Compound & Case & Method & Remark & Result \\
\hline
atomic O adsorbed on Ru(0001) precovered with 1.3 PhEt per nm² & 1.59 nm² cell, PhEt: ethylbenzene & RPBE//rev-vdW-DF2 & the same calculation in rev-vdW-DF2 missed its lab check on clean surfaces & ΔE_form (ref. H2O(g) and H2(g)) -0.21 eV \\
Mo(321) with adsorbed CH3CH2C & - & rev-vdW-DF2 & this method missed its lab check & ΔE_form (ref. CH4(g) and H2(g)) 1.33 eV \\